Computed values

r2SCAN+rVV10 run on RaBe(PO₄)F (Cc) finished: magnetic moment per atom = 0.00 μ_B/atom
HSE06 hybrid DFT run on BeCdSi₂Sb₄ (I4̄) finished: magnetic moment per atom = 0.00 μ_B/atom
HSE06 hybrid DFT run on ordered Ba₀.₇₅Ca₀.₂₅CrP₂O₈ (C2) (remark: the magnetic order is undecided) finished: magnetic moment per atom = 0.17 μ_B/atom
r2SCAN+rVV10 run on CuMnInSe3 (C2221) finished: magnetic moment per atom = 0.00 μ_B/atom
r2SCAN meta-GGA run on AuTa11N12 (R32) finished: magnetic moment per atom = 0.00 μ_B/atom
r2SCAN+U run on melilite-type K₂CoV₂O₇ (remark: the magnetic order is undecided) finished: magnetic moment per atom = 0.25 μ_B/atom
r2SCAN meta-GGA run on Ti₃Nb₂MoB₄ (P2/m) finished: magnetic moment per atom = 0.00 μ_B/atom
HSEsol run on Y₂ZrO₅ (Pnma) finished: magnetic moment per atom = 0.00 μ_B/atom
r2SCAN+rVV10 run on ScBr (R3̄m) (remark: the magnetic order is undecided) finished: magnetic moment per atom = 0.42 μ_B/atom
DFT (PBEsol) run on NiZnGa₄ (I4/mcm) finished: magnetic moment per atom = 0.00 μ_B/atom
r2SCAN+rVV10 run on Re₃Se₄Br (P2₁/c) finished: magnetic moment per atom = 0.00 μ_B/atom
r2SCAN meta-GGA run on ordered InAs₀.₇₅P₀.₂₅ (Pmm2) finished: magnetic moment per atom = 0.00 μ_B/atom
r2SCAN meta-GGA run on LaSc₇In₈Se₁₆ (C2/m) finished: magnetic moment per atom = 0.00 μ_B/atom
r2SCAN+rVV10 run on Sn₂GeF₈ (C2/m) finished: magnetic moment per atom = 0.00 μ_B/atom
r2SCAN meta-GGA run on ScTi₉N₉ (P1̄) finished: magnetic moment per atom = 0.00 μ_B/atom
HSE06 hybrid DFT run on MgSn(AsO₄)₂ (C2/m) finished: magnetic moment per atom = 0.00 μ_B/atom
r2SCAN+rVV10 run on ordered AgAlSe₀.₅S₁.₅ (C2) finished: magnetic moment per atom = 0.00 μ_B/atom
r2SCAN meta-GGA run on Sc₁₁Rh₄Al₉ (Cmmm) finished: magnetic moment per atom = 0.00 μ_B/atom
r2SCAN+rVV10 run on KSmGeSe4 (P21) (remark: 4f moments left out) finished: magnetic moment per atom = 0.00 μ_B/atom
r2SCAN+U+rVV10 run on Bi₂MgO₆ (P4₂/mnm) finished: magnetic moment per atom = 0.00 μ_B/atom
r2SCAN meta-GGA run on Ba₄Mo₃O₁₀ (I4/mmm) finished: magnetic moment per atom = 0.00 μ_B/atom
r2SCAN+U run on Mn₂VSbO₆ (P1) finished: magnetic moment per atom = 0.20 μ_B/atom
r2SCAN meta-GGA run on Zn₃TeS₂ (Cmc2₁) finished: magnetic moment per atom = 0.00 μ_B/atom
r2SCAN+rVV10 run on K2Sn2O3 (I213) finished: magnetic moment per atom = 0.00 μ_B/atom